Calculated properties

Li₂ScO₆Cl in R3̄, #148 / GW (G0W0 from HSE06) / computed band-gap energy: 4.81 eV
MgAgAs-type ScAuSn, under 1.5 GPa pressure / GW (G0W0 from PBE) / computed band-gap energy: 0.17 eV